CH2NCH* → CH2NC* + H* on the Si-terminated NiSi2(111) surface
functional: RPBE//rev-vdW-DF2
remark: not checked against measurements; the surface itself rearranges
energy of reaction with all species adsorbed separately: 0.25 eV

adsorbed MoO2F2 on Mo(110) with preadsorbed B at 23.2 atoms/nm², A = 1.12 nm²
functional: rev-vdW-DF2
d(Mo–F) in the adsorbate: 1.86 angstrom
d(Mo–O) in the adsorbate: 1.69 angstrom

SiBr2Cl(ads) → SiBr2(ads) + Cl(ads) on C54-TiSi2(131) (Si/Ti termination, a < b < c)
functional: harmonic transition-state theory on optB88-vdW//rev-vdW-DF2
remark: the same calculation in rev-vdW-DF2 missed its lab check on barriers; a reactant or product has no intact minimum; further bonds break past the saddle
log10 of the forward rate constant in s⁻¹ at 200 °C: 11.7
log10 of the forward rate constant in s⁻¹ at 300 °C: 11.9
log10 of the forward rate constant in s⁻¹ at 400 °C: 12.0

bixbyite In2O3 (Ia-3), interstitial O, charge +1, C1 symmetry, local vibrational mode: the only one, mainly a stretch of O-O
functional: DFT-r2SCAN
KE(defect O)/KE(mode): 0.50
normalised kinetic energy distribution (KED) weight in the mode for a neighbouring O atom 1.36 Å away from the defect's O: 0.49
vibration angle of the defect's O atom from a ⟨110⟩ direction: 16 degrees

4H-carborundum (P63mc), Cl incorporated on the C sublattice, 4H polytype, charge 0, spin 1/2, on the hexagonal site of C, about Cs symmetry, nucleus: Si with 4 C at 1.88 to 1.91 Å and 1 Si at 2.64 Å, 2.64 Å from the atom with the most spin, mean of 2 alike
functional: DFT-HSE06
remark: the isotropic part lacks core polarization
²⁹Si A-tensor principal component of least magnitude: -20.3 MHz
middle principal silicon-29 HFC value by magnitude: -20.4 MHz
largest-magnitude principal component of A(²⁹Si): -23.9 MHz

an adatom of F on free-standing monolayer GaTe
functional: DFT-HSE06
remark: the same atoms are lower as another defect; not checked against measurements
binding energy of the free neutral atom to the sheet (positive if bound): 2.28 eV

bare Ir(111), N atom (in C6H18N3Sn; bonded to 2 C and Sn) of reacted Sn(NMe2)4 (split into C6H18N3Sn (on Ir) and C2H6N (on Ir)), coverage 0.98 per nm²
functional: PBEsol ΔSCF on r2SCAN+rVV10 geometries
remark: not checked against measurements; other products may be lower; the hole is probably overscreened in this small cell; a charge-transfer final state, so the main line may lie higher
work-function-corrected N 1s binding energy shift (adsorbate-free surface Φ added) from N bonded to 2 C and Sn in tetrakis(dimethylamido)tin(IV) vapour: 0.28 eV

amorphous In-Ga oxide (In:Ga = 2:1), O atom (bonded to 3 In and 1 Ga; 3.33 Å from the defect) at an O vacancy (charge +2; the missing O was bonded to 1 In and 2 Ga; nearest metals Ga at 2.1 Å, In at 2.4 Å, Ga at 2.6 Å, In at 3.3 Å and In at 3.3 Å)
functional: HSE06 on r2SCAN geometries
remark: such values missed their lab check; a learned potential made the glass
nuclear quadrupole coupling constant C_Q of ¹⁷O: 1.55 MHz